Compound & Space group & Theory & ΔE$_{f}$ [eV per atom] \\
\hline
Co2RuAlC & P4/mmm & r²SCAN & -0.1 \\
SnGe$_{4}$Te$_{5}$ & Immm, no. 71 & r2SCAN+rVV10 & -0.1 \\